{"compound": "H6N4O13", "space_group": "P21, no. 4", "method": "derived from HSE06, and from the study of self-trapping (r²SCAN+rVV10, with the carrier's self-interaction removed), with any spin-orbit correction", "calculated conduction band minimum relative to the small hole polaron level, with any spin-orbit correction to E_g [eV]": 1.56}
{"compound": "barium tetragermanate-type BaO9Si4", "space_group": "P321, no. 150", "method": "r²SCAN", "theoretical density [g/cm^3]": 3.98, "atomisation energy per atom [eV/atom]": 6.39}
{"compound": "In2N2Sc3", "space_group": "R-3m, no. 166", "method": "r²SCAN", "mean specific surface energy of the Wulff polyhedron [J/m^2]": 0.80, "equilibrium morphology flatness": 1.67, "elongation ratio of the Wulff shape": 1, "formation energy of a 5 nm nanoparticle [eV/atom]": -1.243}
{"compound": "Pd2PtRh4", "space_group": "R-3m, no. 166", "method": "PBEsol", "shear modulus [GPa]": 115, "Young's modulus E [GPa]": 301}
{"compound": "AsBa2CuS3Sr2", "space_group": "P63/mmc, no. 194", "method": "r²SCAN", "net magnetization [μ_B/atom]": 0.00}
{"compound": "Ho3Ni6Si2", "space_group": "Im-3m, no. 229", "method": "r²SCAN", "mean atomic volume [Å³ per atom]": 14.8}
{"compound": "FeGe3Mn2", "space_group": "Cmmm, no. 65", "method": "r²SCAN", "net magnetization [μ_B/atom]": 1.03}
{"compound": "SrZn12", "space_group": "Ima2, no. 46", "system": "(001) surface plane", "method": "r²SCAN", "surface energy per unit area [J/m^2]": 0.79}